Computed values

[HSE06 + one-dimensional multiphonon theory] bixbyite O3Sc2, fluorine incorporated on the oxygen sublattice, N↑ − N↓ equivalent to 0 μB at q = +1 and 1 μB at q = 0 (remark: from an extrapolated curve; other routes probably dominate; such values missed their lab check badly, and real capture can be far faster): direct NMP electron capture cross section, 300 K, charge state +1 = 2.3e-16 cm², direct NMP electron capture cross section, 150 K, charge state +1 = 1.2e-16 cm², direct NMP electron capture cross section, 450 K, charge state +1 = 3.7e-16 cm², electron capture coefficient C_n at room temperature by direct multiphonon capture, initial charge state +1 = 2.6e-09 cm³/s, activation energy of the electron capture cross-section near 300 K, charge state +1 = 0.03 eV
[HSE06 + one-dimensional multiphonon theory] monoclinic HfO2 (P21/c), N on O's site next to N on O's site, on the O site with 3 Hf neighbours at a mean 2.08 Å and the O site with 3 Hf neighbours at a mean 2.08 Å, net spin 1 μB at charge +1 and 0 μB at charge 0 (remark: it has rearranged away from the named sites; one charge is never the lowest (negative U); other routes probably dominate; such values missed their lab check badly, and real capture can be far faster): direct NMP electron capture cross section, 300 K, charge state +1 = 1.2e-21 cm², direct NMP electron capture cross section, 150 K, charge state +1 = 3.6e-22 cm², direct NMP electron capture cross section, 450 K, charge state +1 = 6e-21 cm², electron capture coefficient C_n at room temperature by direct multiphonon capture, initial charge state +1 = 1.1e-14 cm³/s, activation energy of the electron capture cross-section near 300 K, charge state +1 = 0.08 eV
[r2SCAN + one-dimensional multiphonon theory with HSE06 coupling] alpha-quartz O2Si (#154), pair made of carbon incorporated on the silicon sublattice and interstitial hydrogen, net spin moment: 0 μB for charge +1, 1 μB for charge 0, metastable defect configuration for charge +1 (remark: it has rearranged away from the named sites; one charge is never the lowest (negative U); one vibration describes it poorly; from an extrapolated curve; other routes probably dominate; such values missed their lab check badly, and real capture can be far faster): direct NMP electron capture cross section, 300 K, charge state +1 = 2.7e-14 cm²
[r2SCAN + one-dimensional multiphonon theory with HSE06 coupling] ZnTe (F-43m), Fe on Zn's site, net spin 4 μB at charge 0 and 3 μB at charge -1 (remark: other routes probably dominate; depends on where the coupling is taken; such values missed their lab check badly, and real capture can be far faster): direct NMP electron capture cross section, 300 K, charge state 0 = 1.2e-23 cm²